Sr2Ag3In6 (space group P31m, no. 157), neutral In vacancy (10-fold site), 33-atom simulation cell by r2SCAN+D3(BJ) -> N(E) within ~0.4 eV of EF 0.433 states/eV per atom